DFT results

F-covered monoclinic HfO2(-111), 18.3 F atoms/nm², reaction HfBr* + F* + HBr(g) → HfBr2* + HF(g) at a top Hf atom (originally bonded to 6 F; already out on the surface, 6.3 Å from its lattice site), in a rebuilt form of the surface, 1.31 nm² cell by r²SCAN+rVV10 (remark: not checked against measurements; the surface has many rebuilt forms, and lower ones may exist; the surface is metastable, as it has a lower form) -> reaction energy of the ligand's uptake 0.26 eV